First-principles data

Cd2PbS2Se (space group P1); PBEsol (remark: without LO-TO splitting); ω_max(Γ) 257 cm⁻¹
CaO6Sc2Sn (space group R3), constrained to the CaY2SnO6 lattice; r²SCAN+D3(BJ) (remark: without LO-TO splitting); ω_max(Γ) 578 cm⁻¹
L12 MnNi3, under biaxial strain of +1.6% in the (001) plane; r2SCAN (remark: without LO-TO splitting); ω_max(Γ) 295 cm⁻¹
CoBr3 (space group C2/m); rVV10 (remark: without LO-TO splitting); ω_max(Γ) 276 cm⁻¹
ordered Cd0.4Zn0.6Te (space group I-4m2), constrained to the Mg2Zn3Te5 lattice; r2SCAN (remark: without LO-TO splitting); ω_max(Γ) 193 cm⁻¹
AuSn2 (space group Pnnm), (010) plane strained biaxially by +4.5%, remaining dimensions unchanged; PET-OMat-S (machine-learned potential) (remark: doubtful: it relaxed to a cell whose proportions differ from the given one's by over 8%; without LO-TO splitting); ω_max(Γ) 115 cm⁻¹
Pb3STe3Zn (space group R3m); PBEsol (remark: without LO-TO splitting); ω_max(Γ) 317 cm⁻¹
Mo2NbSe2Te4 (space group P3m1), under 4.5 GPa; rVV10 (remark: without LO-TO splitting); ω_max(Γ) 290 cm⁻¹